formula	space group	functional	calculated band-gap energy [eV]
Ag-Cu-Al compound AgCuAl	I4mm	GGA-PBE	0.0
Zn₂SiGeN₄	Pc	HSE06	4.4